zinc blende ZnO doped with 16.7% Mg on the cation sites, zero external stress, random alloy modelled by one Zn40Mg8O48 SQS by r2SCAN (remark: not checked against measurements) => relative energy (wurtzite phase = 0) 22.9 meV per formula unit
zinc blende ZnO with Cd on 33.3% of the cation sites, stress-free, one quasi-random Zn32Cd16O48 cell by r2SCAN+rVV10 (remark: not checked against measurements) => relative energy (wurtzite phase = 0) 16.5 meV per formula unit
layered hexagonal phase of GaN with a scandium cation fraction of 12.5%, constrained to stay flat, zero external stress, random alloy modelled by one Ga42Sc6N48 SQS by r2SCAN+rVV10 (remark: not checked against measurements) => relative energy (wurtzite phase = 0) 373.2 meV per formula unit
sphalerite-type AlN with Ge occupying 6.25% of the cation sublattice and compensating vacancies occupying 2.08% of it, zero external stress, random alloy modelled by one Al44Ge3N48 SQS by PBEsol (remark: not checked against measurements) => relative energy (wurtzite phase = 0) 45.9 meV per formula unit
rock-salt GaN co-doped with 8.33 at.% Mg and 4.17 at.% Nb (cation basis), zero external stress, random alloy modelled by one Ga42Mg4Nb2N48 SQS by r2SCAN+rVV10 (remark: this method missed its lab check) => relative energy (wurtzite phase = 0) 717.0 meV per formula unit
AlN in the flat-layer P6_3/mmc-type hexagonal structure (planarity imposed), with Mg on 8.33% and Ti on 8.33% of cation sites, zero external stress, random alloy modelled by one Al40Mg4Ti4N48 SQS by LDA (remark: not checked against measurements) => relative energy (wurtzite phase = 0) 93.2 meV per formula unit
Hf-doped layered hexagonal Al0.67Sc0.33N with charge-compensating cation vacancies (Hf on 6.25%, vacancies on 2.08% of cation sites), layers held flat, zero external stress, random alloy modelled by one Al28Sc16Hf3N48 SQS by PBEsol (remark: not checked against measurements) => relative energy (wurtzite phase = 0) 18.4 meV per formula unit
zinc blende AlN with Er on 41.7% of the cation sites, stress-free, one quasi-random Al28Er20N48 cell by r2SCAN+rVV10 (remark: not checked against measurements) => relative energy (wurtzite phase = 0) 100.6 meV per formula unit
rock-salt GaN doped with 16.7 at.% Sc (cation basis), zero external stress, random alloy modelled by one Ga40Sc8N48 SQS by HSE06 on r2SCAN+rVV10 geometries (remark: the same calculation in r2SCAN+rVV10 missed its lab check) => relative energy (wurtzite phase = 0) 675.5 meV per formula unit
zinc blende AlN co-doped with 4.17% Zn and 2.08% Ta on the cation sites, zero external stress, random alloy modelled by one Al45Zn2TaN48 SQS by r2SCAN+rVV10 (remark: not checked against measurements) => relative energy (wurtzite phase = 0) 57.0 meV per formula unit
50 cation% Sc-doped layered hexagonal AlN (buckling suppressed, dopants filling complete columns parallel to c), Al24Sc24N48 supercell, cell shape and volume relaxed to zero stress by r2SCAN+rVV10 (remark: not checked against measurements) => relative energy (wurtzite phase = 0) 40.8 meV per formula unit
Si-doped layered hexagonal Al0.75Sc0.25N with charge-compensating cation vacancies (Si on 12.5%, vacancies on 4.17% of cation sites), layers held flat, zero external stress, random alloy modelled by one Al28Sc12Si6N48 SQS by HSE06 on r2SCAN+rVV10 geometries (remark: not checked against measurements) => relative energy (wurtzite phase = 0) 161.2 meV per formula unit